Computed values

vdW-DF2 run on (010) TiVO₄ surface (Cmmm, No. 65), 6.6 Å slab finished: IP = 5.71 eV
PBE+D3 run on SnSiGe2 (Fmm2), (010) surface, 9.9 Å film, hydrogen-capped finished: IP = 4.55 eV
r²SCAN run on (112̄0) TiClF surface (P6₃/mmc, No. 194), 6.1 Å slab (remark: doubtful) finished: IP = 4.03 eV
LDA run on (100) SiO₂ surface (I4₁/amd, No. 141), 5.3 Å slab finished: IP = 7.11 eV; vs experiment: SiO2 (amorphous): ionisation energy = 9.4 eV
GGA-PBEsol run on (100) In₃GaTe₄ surface (I4̄2m, No. 121), 12.4 Å slab finished: IP = 4.71 eV
PBE0@PBE run on rhombohedral BN, two-dimensional structure, 3-layer stack (remark: doubtful) finished: IP = 6.79 eV
HSE06@PBE run on WMoSe4 (Pm), sheet, 4 layers (remark: doubtful) finished: IP = 5.07 eV
rVV10 run on GeBi2Te4 (R3m), sheet, 1 layer (remark: doubtful) finished: IP = 5.43 eV
GGA-PBE run on VNbO4 (P21/c), (010) surface, 4.7 Å film finished: IP = 5.04 eV
GGA-PBE run on (112̄0) Si₂GeSn surface (R3m, No. 160), 6.2 Å film with H-terminated surfaces finished: IP = 4.78 eV
GGA-PBEsol run on (112̄0) InGa₂P₃ surface (P3m1, No. 156), 3.9 Å slab finished: IP = 5.54 eV
WC run on (112̄0) In₅PAs₄ surface (R3m, No. 160), 4.3 Å slab finished: IP = 5.17 eV
PBE+D3(BJ) run on (101̄0) 2H-AlN surface, 8.1 Å slab finished: IP = 5.57 eV; vs experiment: AlN (P63mc): ionisation energy = 9.5 eV (air-exposed epitaxial film, unchanged after sputter and anneal, synchrotron ARUPS)
PBE+D3(BJ) run on ZrSSe (P3̄m1, No. 164), two-dimensional structure, 4-layer stack finished: IP = 5.96 eV
GGA-PBE run on (100) SnGeO₄ surface (I4̄m2, No. 119), 5.9 Å slab finished: IP = 6.43 eV
rVV10 run on SnMgO₂ (Aem2, No. 39), two-dimensional structure, 1-layer-thick film finished: IP = 5.26 eV